BaSiTe3 (P-1)
functional: HSE06 with spin–orbit coupling
undoped Seebeck coefficient with scattering by density of states (900 K): 265 μV/K